First-principles data

ωB97M-V/SMD//B3LYP-D4 with 12 explicit outer waters and a learned potential's vibrations predicts that the aqueous conversion of [In(C2H3O2)2(H2O)4]⁺ (octahedral, singlet, ligand bound by 2 carboxyl O) to [In(C2H3O2)2(H2O)3]⁺ (pentagonal bipyramidal, singlet, ligand bound by 4 carboxyl O) (balanced by liquid water; ligand, in any protonation state: acetate) (remark: not checked against measurements; unsure by about 10 kJ/mol) has a standard Gibbs energy difference (products − reactants) at 25 °C of 3.0 kJ mol⁻¹.

rev-vdW-DF2 gives Mo(NH)(CO)3* dissociation to Mo(CO)3* + NH* on β-Mo2N(001) (Mo/N termination) (remark: this method missed its lab check) an activation barrier relative to the adsorbed reactant of 0.64 eV.

r2SCAN-D4//ωB97X-D3(BJ) predicts that gaseous CF3C≡CH (name: 3,3,3-trifluoropropyne) (remark: not checked against measurements; the ion is at best metastable) has a vertical detachment energy (VDE) of the anion of 1.45 eV.

rev-vdW-DF2 gives adsorbed CH3F on Ru(0001) (remark: this method missed its lab check) an adsorption energy, with more negative values meaning stronger binding of -0.28 eV and a formation energy (gas-phase references: CH4, HF, H2) of 0.83 eV.

DFT-PBEsol predicts that layered hexagonal phase of GaN with a gadolinium cation fraction of 16.7%, constrained to stay flat (-1% biaxial strain relative to the wurtzite phase's (0001) plane, one Ga40Gd8N48 SQS cell) (remark: not checked against measurements) has an energy relative to the wurtzite film of 473.0 meV per formula unit.

r2SCAN+SOC + Boltzmann transport with a constant mean free path gives YNiSn (space group Pnma) (r2SCAN structure, axes b < a < c) (remark: the same calculation in r2SCAN missed its lab check; so anisotropic that a polycrystal's value can lie far from the mean) a low-field Hall coefficient R0 for H ∥ a at T = 295 K of 5.33 ×10⁻¹⁰ m³/C, an ordinary Hall effect (OHE) coefficient in a weak b-axis magnetic field at 295 K (negative for electrons) of -0.333 ×10⁻¹⁰ m³/C, a low-field ordinary Hall coefficient RH at 295 K for B ∥ c of 2.91 ×10⁻¹⁰ m³/C and a direction-averaged initial slope dρ_H/dB of the ordinary Hall resistivity at 295 K (negative if electron-like) of 2.63 ×10⁻¹⁰ m³/C.

PBEsol on rescaled r2SCAN geometries predicts that a free-standing (100) nanofilm (thickness 3.06 nm) of ScAl3 (space group Pm-3m) (15 atomic planes, top and bottom surfaces terminated by aluminum) (remark: this method missed its lab check on elements' work functions) has a work function of 4.38 eV.

DFT-r2SCAN gives the 24 Zn atoms in a-InGaZnO (In:Ga:Zn = 5:1:3) (melt-quench model no. 1, without defects) (remark: such values missed their lab check; a learned potential made the glass) a mean absolute ⁶⁷Zn NQCC (C_Q) over all Zn nuclei of 21.2 MHz, a site-averaged magnitude of the ⁶⁷Zn NMR quadrupolar coupling C_Q (17 sites with 4 O in the first coordination shell) of 20.8 MHz and a site-averaged magnitude of the ⁶⁷Zn NMR quadrupolar coupling C_Q (5 sites with 5 O in the first coordination shell) of 18.9 MHz.